First-principles data

LAK predicts that Li<sub>4</sub>SiO<sub>4</sub> (Cmcm) (remark: doubtful) has a hole effective mass (harmonic mean over directions) of 2.828 m_e. r2SCAN predicts that Ga<sub>2</sub>Sc<sub>2</sub>SiO<sub>8</sub> (C2/m) (remark: doubtful) has a hole effective mass (harmonic mean over directions) of 2.700 m_e.